LuNi4Sn [F-43m, cubic] / AM05 / computed bandgap 0.00 eV
CuTa [P4/mmm, tetragonal] / PET-OMat-S (machine-learned potential) / lowest optical phonon frequency at Γ (imaginary shown as negative) 159.7 cm⁻¹
Sn2GeSi [P-4m2] / PET-MAD-S 1.6 (machine-learned potential) / GH 24.38 GPa / Young's modulus E in the Hill approximation 63.58 GPa / C11 91.44 GPa / C12 28.10 GPa / C13 43.14 GPa / C33 74.99 GPa
C2HfN2Nb3 [P-6m2, hexagonal], keeping the TiNb3C2N2 lattice / DFT-LDA / DOS near EF (about ±0.2 eV) 0.334 states/eV per atom
LaN4Sc3 [I4/mmm, tetragonal] / DFT (PBEsol) / D_calc 5.233 g/cm3 / nearest-neighbor distance averaged over all atoms 2.284 Å / unit-cell parameter a 4.736 Å / unit-cell edge length c 9.333 Å / ⟨d⟩ from the La site to its 6 NNs 2.404 Å
AgI2Tl [I4/mcm, tetragonal] / HSE06@PBE / computed min. direct gap 1.826 eV
rocksalt zirconium monoarsenide / r2SCAN+rVV10 (remark: without LO-TO splitting) / highest optical phonon frequency at Γ 232 cm⁻¹
Cl3N3Ni2Sc2 [P-6m2, hexagonal] / DFT (PBE) / computed bandgap 0.00 eV
Ba2LaO6Ta [Amm2, orthorhombic] / DFT (PBE) / D_calc 6.228 g/cm3 / nearest-neighbor distance averaged over all atoms 2.164 Å / unit-cell parameter a 8.391 Å / cell length b 6.526 Å / unit-cell edge length c 6.724 Å / ⟨d⟩ from the La site to its 6 NNs 2.393 Å
Fe2Ge3Sc2Ti [Cmcm, orthorhombic] / DFT (PBE) / net magnetization 0.00 Bohr magnetons per atom
Be3AlPBi2 [P-6m2] / DFT (PBE) / volume per atom 20.1 Å^3/atom
rocksalt zinc telluride / DFT (PBEsol) / DOS near EF (about ±0.2 eV) 0.443 states/eV per atom / average band velocity magnitude at EF 6.470 10⁵ m/s
B6Co21W2 [Fm-3m, cubic] / DFT (PBE) / formation energy from the elements -0.22 eV atom⁻¹
HfZrS4 [P-3m1], -0.8% uniaxial strain along [1-100] / GLLB-SC / directional harmonic mean hole mass ⟨1/mh*⟩⁻¹ 0.715 m_0
CoMnNi2 [Pmmm, orthorhombic], [001] axis strained uniaxially by -1% / PW91 / net magnetization 0.00 Bohr magnetons per atom
GaIn5Sb6 [P-4m2, tetragonal] / r2SCAN meta-GGA / unit-cell parameter a 4.597 Å / unit-cell edge length c 19.43 Å / D_calc 5.557 g/cm3 / nearest-neighbor distance averaged over all atoms 2.802 Å
IrMnO7Sr3 [I4mm, tetragonal] / r2SCAN meta-GGA / largest on-site spin moment 3.180 μ_B
La2ScRuO6 [P4/mmm], at 1.5 GPa / DFT (PBEsol) / unit-cell parameter a 3.956 Å / unit-cell edge length c 7.943 Å / D_calc 6.943 g/cm3 / nearest-neighbor distance averaged over all atoms 2.134 Å / minimum first-shell distance around Ru 1.960 Å / maximum first-shell bond length around ruthenium 1.978 Å
MoO6Re [P4mm, tetragonal], [100] axis strained uniaxially by +3% / DFT (PBE) / DOS near EF (about ±0.2 eV) 0.167 states/eV per atom
GaN4Y3 [P3m1, trigonal], at 16 GPa / GW (G0W0 from PBE) / computed bandgap 1.63 eV
BiLiSe2 [P4mm, tetragonal] / MACE-MPA-0+D3(BJ) (machine-learned potential) / formation energy from the elements -0.72 eV atom⁻¹
ordered Hf0.5Zr0.5SiO4 [I-4m2, tetragonal], biaxial ε∥ = -4.5%, (110) plane / HSE06@PBE / computed min. direct gap 7.146 eV
B2Ga2N3Sb [Pmm2, orthorhombic] / PBE+D3(BJ) / DOS near EF (about ±0.2 eV) 0.128 states/eV per atom
MoReS3Se, two-dimensional (2D) nanosheet, +1.5% uniaxial strain along the shortest lattice vector, other dimensions fixed / r2SCAN meta-GGA (remark: doubtful) / work function Φ 4.71 eV
Na6PSbTe8 [Amm2, orthorhombic] / PET-OMat-S (machine-learned potential) (remark: without LO-TO splitting) / highest optical phonon frequency at Γ 324 cm⁻¹
CN3Nb4 [Pmm2, orthorhombic] / PET-MAD-S 1.6 (machine-learned potential) / volume per atom 10.9 Å^3/atom
ordered Mg0.5Cd0.5GeP2 [I-4, tetragonal], biaxial ε∥ = -1.2%, (001) plane / DFT (PBEsol) / E(ε) − E(0) 1.855 meV per atom / mean in-plane stress σ∥ (positive = tensile) -1.100 GPa
AlAs6Ga2In3 [P-4m2, tetragonal] / PET-OMAD-S+D3(BJ) (machine-learned potential) / K0 64 GPa
CrN2Ti [P4/mmm, tetragonal] / DFT (PBE) / DOS near EF (about ±0.2 eV) 0.340 states/eV per atom / average band velocity magnitude at EF 5.419 10⁵ m/s / spin polarization P close to the Fermi level -11.98 % / largest on-site spin moment 2.241 μ_B
NaAlSiO4 [P63] / SevenNet-l3i5 (machine-learned potential) / formation energy from the elements -2.72 eV atom⁻¹; vs expt.: NaAlSiO4 (nepheline, P63): formation enthalpy = -2094.7 kJ/mol (298 K)
ordered Zr0.4Ti0.6N [R-3m, rhombohedral], biaxial ε∥ = +0.5%, (0001) plane / PET-MAD-S 1.6 (machine-learned potential) / volume per atom 10.6 Å^3/atom
FeNiPdPt [Pmmm, orthorhombic], uniaxially strained by +2% along [001], zero transverse strain / DFT (PBE) / net magnetization 1.19 Bohr magnetons per atom